Sc4GaGeC2 (space group P-6m2) was studied in r²SCAN, where its bare plasma frequency ωpl equals 4.42 eV, its r.m.s. Fermi speed equals 7.54 ×10⁵ m/s, its ρλ equals 22.6 ×10⁻¹⁶ Ω m², its ħω_p,min equals 0.27 eV, its largest intraband plasma frequency equals 5.41 eV and its ρ0λ along the best axis equals 15.1 ×10⁻¹⁶ Ω m².
Zr3C2 (space group Fddd) was studied in r²SCAN, where its bare plasma frequency ωpl equals 2.66 eV, its r.m.s. Fermi speed equals 3.91 ×10⁵ m/s, its ρλ equals 28.0 ×10⁻¹⁶ Ω m², its ħω_p,min equals 2.22 eV, its largest intraband plasma frequency equals 3.26 eV and its ρ0λ along the best axis equals 19.4 ×10⁻¹⁶ Ω m².
Within r2SCAN+U, BaMnAsO6 (space group P312) is found to have a bare plasma frequency ωpl of 0.29 eV, a r.m.s. Fermi speed of 0.77 ×10⁵ m/s, a ρλ of 467 ×10⁻¹⁶ Ω m², a ħω_p,min of 0.29 eV, a largest intraband plasma frequency of 0.30 eV and a ρ0λ along the best axis of 426 ×10⁻¹⁶ Ω m².
Ce2CoGe (space group P21/m) was studied in r²SCAN, where its bare plasma frequency ωpl equals 1.76 eV, its r.m.s. Fermi speed equals 1.58 ×10⁵ m/s, its ρλ equals 27.9 ×10⁻¹⁶ Ω m², its ħω_p,min equals 1.60 eV, its largest intraband plasma frequency equals 1.88 eV and its ρ0λ along the best axis equals 23.7 ×10⁻¹⁶ Ω m².